Computed values

1. a-Ga-Zn-O (cation ratio Ga:Zn = 1:1), O atom (bonded to 1 Ga and 3 Zn; 3.46 Å from the defect) at an O vacancy holding one H (charge -1; as H on metal; the missing O was bonded to 1 Ga and 3 Zn; nearest metals Zn at 1.7 Å, Ga at 1.7 Å, Zn at 1.8 Å, Zn at 2.1 Å and Zn at 3.7 Å): r2SCAN (remark: such values missed their lab check; a learned potential made the glass; it may ionize in a larger cell; metals trap two of the electrons) nuclear quadrupole coupling constant C_Q of ¹⁷O -1.81 MHz, EFG asymmetry parameter η 0.72
2. amorphous Ga2O3, O atom (bonded to 3 Ga at 1.84 to 1.96 Å) (the higher in coupling of 2 such), defect-free, quenched sample 6: r²SCAN with semicore states (remark: such values missed their lab check; a learned potential made the glass) nuclear quadrupole coupling constant C_Q of ¹⁷O 6.00 MHz
3. a-In-Zn-O (cation ratio In:Zn = 2:1), O atom (bonded to 4 In; 3.93 Å from the defect) at interstitial H (charge -1; as H on metal; nearest metals In at 1.8 Å, In at 2.1 Å, In at 2.4 Å, Zn at 3.0 Å and Zn at 3.1 Å): LAK on r²SCAN geometries (remark: such values missed their lab check; a learned potential made the glass; usually not the lowest form at this charge) nuclear quadrupole coupling constant C_Q of ¹⁷O -2.42 MHz
4. In-Ga-Zn oxide (amorphous, 1:3:6 metal atomic ratio), O atom (bonded to 4 Zn; 2.71 Å from the defect) at an O vacancy holding one H (charge +1; as H on metal; the missing O was bonded to 1 Ga and 3 Zn; nearest metals Zn at 1.8 Å, Zn at 1.8 Å, Zn at 2.7 Å, Zn at 2.9 Å and Ga at 2.9 Å): r2SCAN (remark: such values missed their lab check; a learned potential made the glass; includes a lasting rearrangement of the glass; the sign means little, as η is near 1) nuclear quadrupole coupling constant C_Q of ¹⁷O 2.60 MHz, EFG asymmetry parameter η 0.91
5. a-Ga-Zn-O (cation ratio Ga:Zn = 5:1), O atom (bonded to 3 Ga and 1 Zn; 2.83 Å from the defect) at an O vacancy with one H 2.1 Å away (charge -1; as H on metal; the missing O was bonded to 3 Ga; the metals nearest to the vacant site are Ga at 1.5 Å, Ga at 1.7 Å, Ga at 2.5 Å, Ga at 3.5 Å and Zn at 3.5 Å): r2SCAN (remark: such values missed their lab check; a learned potential made the glass; metals trap two of the electrons) nuclear quadrupole coupling constant C_Q of ¹⁷O 3.40 MHz, EFG asymmetry parameter η 0.89
6. In-Ga-Zn oxide (amorphous, 2:3:1 metal atomic ratio), O atom (bonded to 1 In, 2 Ga and 1 Zn; to 1 In and 2 Ga without the defect; 3.69 Å from the defect) at interstitial H (charge -1; as a hydroxyl; nearest metals Ga at 2.5 Å, In at 2.7 Å, In at 2.8 Å, In at 3.0 Å and Ga at 3.0 Å): LAK on r²SCAN geometries (remark: such values missed their lab check; a learned potential made the glass; it may ionize in a larger cell; metals trap two of the electrons, and in HSE06 such forms are almost never as stable as charge +1) nuclear quadrupole coupling constant C_Q of ¹⁷O 1.97 MHz
7. amorphous In-Ga oxide (In:Ga = 1:2), O atom (bonded to 1 In and 2 Ga at 1.86 to 2.08 Å), defect-free, quenched sample 5: r²SCAN with semicore states (remark: such values missed their lab check; a learned potential made the glass) nuclear quadrupole coupling constant C_Q of ¹⁷O 3.68 MHz
8. amorphous In-Ga oxide (In:Ga = 1:5), O atom (bonded to 2 In and 1 Ga at 1.93 to 2.25 Å), defect-free, quenched sample 3: r²SCAN with semicore states (remark: such values missed their lab check; a learned potential made the glass) nuclear quadrupole coupling constant C_Q of ¹⁷O -2.57 MHz